Calculated properties

Crystal, Space group, Method, Result
FrCmTe2, R-3m, r2SCAN+rVV10, m_h* (ab plane) 0.48 m0; hole effective mass along the c axis 4.7 m0
V2YB6, P6/mmm, DFT-r2SCAN, net magnetic moment μ 0.00 μB per atom
BSeF, R3m, r2SCAN+rVV10, first-neighbor distance r(B–F) 1.34 Å; first-neighbor distance r(B–Se) 2.10 Å
YLa4Te7, Cm, r2SCAN+rVV10, orbital-resolved DOS at E_F for La 5d (eV⁻¹ per La atom) 0.31; orbital-resolved DOS at E_F for La 4f (eV⁻¹ per La atom) 0.057; orbital-resolved DOS at E_F for Y 4d (eV⁻¹ per Y atom) 0.30; orbital-resolved DOS at E_F for Te 5s (eV⁻¹ per Te atom) 0.001; orbital-resolved DOS at E_F for Te 5p (eV⁻¹ per Te atom) 0.022
IrSnGaS2, Cm, DFT-HSE06, computed E_g 1.39 eV
In3MgBa6, P2_1/m, DFT-r2SCAN, average QTAIM atomic volume of Ba 35.3 Å³; average QTAIM atomic volume of Mg 52.9 Å³; average QTAIM atomic volume of In 52.4 Å³
BiCa4AsO, I4mm, DFT-r2SCAN, first-neighbor distance r(Ca–O) 2.32 Å; first-neighbor distance r(Ca–As) 2.95 Å; first-neighbor distance r(Ca–Bi) 3.23 Å
Sc3Ge2S, Immm, DFT-r2SCAN, volume-normalized absorption cross section of a small nanosphere in water (400–700 nm) 18 μm²/μm³; volume-normalized absorption cross section of a small nanosphere in water (700–1350 nm) 8.5 μm²/μm³